Calculated properties

compound, space group, system, theory, remark, result
diamond cubic Si, Fd-3m, "C on Si's site next to interstitial Cl, charge +1, atom: Si with 1 C at 1.93 Å, 1 Cl at 2.13 Å and 2 Si at 2.38 to 2.45 Å, 1.9 Å from the defect", r2SCAN ΔSCF, such values missed their lab check; one k-point can split like atoms by about 0.3 eV; the frozen core may make Si's shifts 10 to 20% too large, core-level Si 2p binding-energy shift (relative to the perfect crystal) 1.67 eV; initial-state part of the Si 2p shift (relative to the perfect crystal) 1.63 eV; final-state (screening) part of the Si 2p shift (relative to the perfect crystal) 0.04 eV
amorphous SiO2 with 4.1 OH/nm², -, "reaction O-H* + Mo(PhEt)2 → O-Mo(PhEt)(PhEt·H)* (Mo(PhEt)2 = bis(ethylbenzene)molybdenum) at a full inhibitor layer of bis(dimethylamino)dimethylsilane (bound by SiMe2(NMe2)2 + H* → SiC4H12N* + C2H7N; 2.1 per nm²), less one molecule per cell,, 1.45 nm² cell", optB88-vdW//r2SCAN+rVV10, not checked against measurements; one patch of a glass that a learned potential made; the reference layer relaxed to a lower form; the slab has a lower form, reaction energy (from the separated reactants to the adsorbed products) -0.50 eV
AlN, -, "complex of N-site O and the N vacancy, charge +1, spin 1/2, about Cs symmetry, nucleus: N with 4 Al at 1.87 to 1.90 Å, 3.68 Å from the atom with the most spin, mean of 2 alike", HSE06 hybrid DFT, -, isotropic ¹⁴N hyperfine coupling a 8.32 MHz; axial ¹⁴N hyperfine coupling b (A∥ = a + 2b) 1.20 MHz; quadrupole coupling eQVzz/h of ¹⁴N 0.23 MHz; field-gradient asymmetry η 0.61; net spin on the atom (in its Voronoi cell) 0.025 electrons; net s spin on the atom (in its PAW sphere) 0.003 electrons
low-density amorphous structure of InGaZnO4 at 5.53 grams per cubic centimetre, -, "Zn atom (bonded to 3 O; to 4 O without the defect; 2.70 Å from the defect) at an O vacancy holding one H (charge +1; as H on metal; the missing O was bonded to 2 In and 1 Zn; nearest metals In at 2.1 Å, In at 2.1 Å, Zn at 2.7 Å, Zn at 3.6 Å and Zn at 3.6 Å)", r2SCAN meta-GGA, "not checked against measurements; a learned potential made the glass; without the cell's charged background, about 0.2 eV higher per unit of positive charge; with the core hole its sign may differ", initial-state Zn 1s binding-energy shift (relative to its element's mean in the defect-free film) 0.77 eV; initial-state Zn 1s binding-energy shift (relative to the same atom without the defect) 1.09 eV
vacuum-separated Hf0.5Zr0.5O2 (100) slab containing 6 cation planes and constructed from the nonpolar orthorhombic structure (space group Pbcn), -, "indexed on a 4.9 × 5.7 × 5.2 Å cell, Hf and Zr in alternate planes, at -1.5% biaxial strain, bare", r2SCAN+rVV10, not checked against measurements, energy of the equally strained crystal that it was cut from relative to the bulk monoclinic (P21/c) phase without strain 138.9 meV per cation
amorphous Al2O3 with 7.2 OH/nm², -, "reaction [C2H3O2]* + Mo(C6H6)2 → [C2H3O2]Mo(C6H6)* + C6H6 at a full inhibitor layer of acetic acid (bound by AcOH + OH* → C2H3O2* + H2O; 5.4 per nm²), less one molecule per cell,, 1.11 nm² cell, gas at 10 Pa", transition-state theory on optB88-vdW//r2SCAN+rVV10, "not checked against measurements; a lower path may exist; a structure isn't fully relaxed; from a constrained structure, not a true saddle; one patch of a glass that a learned potential made; the constraint may raise the top; the reference layer relaxed to a lower form; the slab has a lower form; the true top may be higher; with estimated vibrations", log10 of the reaction probability per collision (250 °C) -18.7
3C-SiC, -, "C-site Ni, neutral", HSE06 (partly with r2SCAN force constants) + T-matrix and Boltzmann transport, "the same calculation in r2SCAN missed its lab check; may not be converged in the phonon mesh; rough, as it's largely extrapolated to long waves; from a small supercell, whose images affect the defect strongly", lattice thermal conductivity at 300 K (1e21 defects/cm³) 41.5 W/(m K)
theta-TaN, -, N-site F, RPBE, not checked against measurements, lowest principal value of the elastic dipole (positive if it expands the crystal) 5.5 eV; middle principal value of the elastic dipole (positive if it expands the crystal) 5.5 eV; highest principal value of the elastic dipole (positive if it expands the crystal) 14.9 eV
"hydrogenated amorphous silicon carbide (a-SiC:H, 42 at.% H, Si40C44H60 cell)", -, "reaction Si-Si + HF → Si-F + H-Si of one molecule with one Si-Si bond, at one 2.48 Å bond picked as typical, with the attacked Si bonded to 3 C and 1 Si, and the leaving Si to 3 C and 1 Si at angles of 99°, 107° and 110° to the bond", r2SCAN+rVV10, the glass is a bond-switching model, "computed gap of the cell at Γ (before the molecule comes) 2.92 eV; computed gap of the cell at Γ (with the molecule beside it, before it reacts) 2.92 eV; computed gap of the cell at Γ (in the product) 3.05 eV"
"initially bare MgO(100), after replacing 0.7 O per nm² by 2 Br each", -, 1.41 nm² cell, r2SCAN+rVV10, -, number of broken back bonds in the cell 0.0
NiAl, Pm-3m, "interstitial Cl, most stable site, Cl next to 2 Ni and 2 Al", r2SCAN meta-GGA, "rough, from a coarse k-mesh", relaxation volume 25.8 Å³
amorphous In-Zn oxide (In:Zn = 1:3), -, "O vacancy (charge +1; the missing O was bonded to 2 In and 2 Zn; nearest metals In at 1.8 Å, Zn at 2.3 Å, In at 2.6 Å, Zn at 3.2 Å and Zn at 3.3 Å)", LAK on r2SCAN geometries, not checked against measurements; a learned potential made the glass; it may ionize in a larger cell; this form is never the stable one in HSE06, "standard deviation of the whole ESR pattern from In, Ga and H hyperfine splittings 437.5 mT; standard deviation of the whole ESR pattern from In, Ga and H hyperfine splittings (without the nucleus that adds most) 12.2 mT; participation ratio of the spin (as a share of a cell of about 150 atoms) 0.045"
the reaction SiClCH3* → CH3* + SiCl* on Si-terminated CoSi2(111), -, -, rev-vdW-DF2, this method missed its lab check, activation barrier from the adsorbed reactant 1.36 eV
Cu3Al, "Pmmn, no. 59", "stoichiometric crystal, with the a axis shorter than b", PBEsol + transition-state theory with r2SCAN vibrations, the same calculation in r2SCAN missed its lab check on diffusion in compounds; leaves out a mechanism that could be faster; a lower path may exist, Arrhenius activation energy at 300 °C of the net-transport (not tracer) diffusivity of Cu (along a) 1.93 eV; log10 of the net-transport (not tracer) diffusivity of Cu in cm²/s at 100 °C (along a) -27.5; log10 of the net-transport (not tracer) diffusivity of Cu in cm²/s at 300 °C (along a) -18.4; log10 of the net-transport (not tracer) diffusivity of Cu in cm²/s at 400 °C (along a) -15.9
Ti2AlN, "P6_3/mmc, no. 194", "interstitial H atom, another low site, H next to 3 Al and 2 Ti, 1.72 Å from the nearest ideal Al site", r2SCAN meta-GGA, "rough, from a coarse k-mesh", relaxation volume 0.2 Å³
GaN, -, "Ga-site Mn, charge 0, spin 2, about C3v symmetry, nucleus: N with 1 Mn at 1.91 Å and 3 Ga at 1.97 to 1.98 Å, 1.91 Å from the atom with the most spin", DD-PBE0 on HSE06 geometries, -, isotropic ¹⁴N hyperfine coupling a -3.51 MHz; axial ¹⁴N hyperfine coupling b (A∥ = a + 2b) -1.68 MHz; quadrupole coupling eQVzz/h of ¹⁴N 0.89 MHz; net spin on the atom (in its Voronoi cell) -0.074 electrons
CdTe, F-43m, "coherent twin boundary on (111), a rotation twin, with 10×10²⁰ free electrons per cm³", PBEsol on r2SCAN geometries, not checked against measurements, fault energy 12.9 mJ/m²
"Mo(110), with half a layer of O in threefold hollows (2×1)", -, "C atom (in C6H13S; bonded to 2 H and 2 C; C-C 1.52 Å; one of 3 alike) of reacted HexSH (split into C6H13S (on Mo) and H (on Mo)), coverage 0.89 per nm²", r2SCAN+rVV10, other products may be lower, bond length C-H 1.10 Å; height above the adsorbate-free surface's top heavy atom 2.6 Å
ScPtIn, "P-62m, no. 189", r2SCAN structure, HSE06 + Boltzmann transport with a constant relaxation time, the same calculation in r2SCAN missed its lab check on Hall coefficients for a constant mean free path; so anisotropic that a polycrystal's value can lie far from the mean, ordinary weak-field Hall coefficient at 295 K (negative if electron-like) (field along a) 0.735 ×10⁻¹⁰ m³/C; ordinary weak-field Hall coefficient at 295 K (negative if electron-like) (field along c) 14.6 ×10⁻¹⁰ m³/C; ordinary weak-field Hall coefficient at 295 K (negative if electron-like) (averaged over directions) 5.37 ×10⁻¹⁰ m³/C
"hydrogenated silicon nitride glass (SiN:H, H atomic fraction 20%) represented by Si44N62H26", -, "reaction Si-N + H2 → Si-H + H-N of one molecule with one Si-N bond, at one 1.71 Å bond picked as typical, with the attacked Si bonded to 4 N, and the leaving N to 3 Si at angles of 117° and 126° to the bond, with the molecule beside it, before it reacts", r2SCAN+rVV10, the glass is a bond-switching model, Bader charge of the attacked Si 3.10 e; Bader charge of the leaving N -2.33 e; Bader charge of the molecule's attacking H -0.04 e; Bader charge of the transferred H 0.01 e
dissociative attachment process e + TiOI2 → O + TiI2⁻ in the gas phase, -, -, ωB97M-V//ωB97X-D3(BJ), "not checked against measurements; unsure, as CCSD(T) disagrees; a ground state's spin is unsure", thermochemical threshold energy at 0 K 4.47 eV
wz-GaN with a cation-site B concentration of 8.33%, -, "(0001) film at +3% biaxial strain, one quasi-random Ga44B4N48 cell, uniform polarization reversal through the layered hexagonal structure", r2SCAN meta-GGA, -, spontaneous polarization (half the charge switched along c) 127.5 μC/cm²
antiparallel bilayer of CdI2-type PbCl2 on InSe in AbbA AcB stacking, -, "sites lettered from the bottom, anions in capitals, strained to a common lattice", rev-vdW-DF2, not checked against measurements; sensitive to the choice of valence shells, energy relative to AbbA BaC stacking 74.11 meV per unit cell; interlayer spacing between the facing atomic planes 3.699 Å
m-phase HfO2(010) film between TiN(001) contacts with 3.7 added oxygen atoms per square nanometer, -, added Al atom (bonded to 5 O at 1.80 to 1.98 Å; 3.3 Å into the monoclinic HfO2(010) from the electrode's outer plane) at Al on Hf's site (3.3 Å into the monoclinic HfO2(010) from the electrode's outer plane) in a stack, r2SCAN ΔSCF, atoms' shifts narrowly missed their lab check; one small model of the interface; the oxide's binding energies are probably too high, "core-level Al 2p binding energy (from the Fermi level, calibrated to one measured line) 74.85 eV"